Simulation summary

formula  system  theory  remark  C 1s core ionization energy (relative to the vacuum level of the surface with no adsorbate, calibrated using one experimental peak) [eV]
amorphous SiO2 with 4.1 OH per nm²  C atom (in a molecule with no bond to the surface; bonded to 3 H and C) of intact adsorbed BuOH, coverage 0.69 per nm²  PBEsol ΔSCF on r2SCAN+rVV10 geometries  its lab check passed, but had no case like this; one small patch, and a learned potential made the glass; the surface is metastable, as it has a lower form  289.40